Computed values

Sn4Se3S (Cm, no. 8) was studied in CHGNet 0.3.0 (machine-learned potential), where its enthalpy of mixing ΔH_mix from the I4/m end members SnS and SnSe equals -2.026 meV atom⁻¹. Within CHGNet 0.3.0 (machine-learned potential), Sn4SeS3 (Cm, no. 8) is found to have an enthalpy of mixing ΔH_mix from the I4/m end members SnS and SnSe of -2.225 meV atom⁻¹.